Calculated properties

We ran PET-OMAD-S (machine-learned potential) on W3GeO8 (Immm) (remark: doubtful: the cell and its end members may not have kept one structure) and found that its energy of mixing from GeO2 and WO2 in the P42/mnm structure is 86.64 meV/atom.